* Mo2Ni3Ag3 (space group Pm, #6): PET-OMat-S (machine-learned potential) VRH shear modulus G 33.59 GPa, Young's modulus (Voigt–Reuss–Hill average) 93.21 GPa, isotropic Poisson ratio (VRH) 0.388, isotropic aggregate VP 4.312 km/s, vt (polycrystal) 1.848 km/s, ΘD (elastic) 254.4 K
* NiNaF3 (space group Pm-3m, #221), with the lattice vectors of NiHgF3: MACE-MPA-0 (machine-learned potential) VRH shear modulus G 31.54 GPa, Young's modulus (Voigt–Reuss–Hill average) 80.23 GPa, elastic stiffness c11 112.9 GPa, elastic stiffness c12 31.49 GPa, elastic stiffness c44 26.57 GPa, isotropic Poisson ratio (VRH) 0.272
* Co3Pd (space group P-3m1): PET-OMat-S (machine-learned potential) VRH shear modulus G 77.35 GPa, Young's modulus (Voigt–Reuss–Hill average) 202.5 GPa, elastic stiffness c11 299.9 GPa, elastic stiffness c12 136.3 GPa, elastic stiffness c13 103.8 GPa, elastic stiffness c33 302.7 GPa
* rock-salt InN (space group Fm-3m): DFT-PBE VRH shear modulus G 95.55 GPa, Young's modulus (Voigt–Reuss–Hill average) 239.2 GPa, elastic stiffness c11 252.4 GPa, elastic stiffness c12 114.6 GPa, elastic stiffness c44 118.9 GPa
* Mg2SnSiAs4 (space group I-4, #82): SevenNet-0 (machine-learned potential) VRH shear modulus G 14.70 GPa, Young's modulus (Voigt–Reuss–Hill average) 39.87 GPa, elastic stiffness c11 62.96 GPa, elastic stiffness c12 40.86 GPa, elastic stiffness c13 38.28 GPa, elastic stiffness c33 56.70 GPa
* LuNiBi (space group F-43m), on the lattice of LuNiSb: PET-OMat-S+D3(BJ) (machine-learned potential) VRH shear modulus G 73.34 GPa, Young's modulus (Voigt–Reuss–Hill average) 183.3 GPa, elastic stiffness c11 239.9 GPa, elastic stiffness c12 62.89 GPa, elastic stiffness c44 64.67 GPa, isotropic Poisson ratio (VRH) 0.249
* In3Ga3PSb5 (space group Cm, #8): PET-OMAD-S (machine-learned potential) VRH shear modulus G 23.08 GPa, Young's modulus (Voigt–Reuss–Hill average) 59.60 GPa
* cubic perovskite SrHfO3, at 4.5 GPa: DFT-PBEsol VRH shear modulus G 110.3 GPa, Young's modulus (Voigt–Reuss–Hill average) 278.2 GPa, elastic stiffness c11 414.1 GPa, elastic stiffness c12 84.25 GPa, elastic stiffness c44 83.78 GPa; vs observed: SrHfO3 (orthorhombic perovskite, Pnma) at ambient pressure: shear modulus = 87.9 GPa (ceramic, 298 K, 91% dense, ultrasonic pulse-echo); SrHfO3 (perovskite, Pnma) at ambient pressure: Young's modulus = 220 GPa (polycrystal, 91% dense)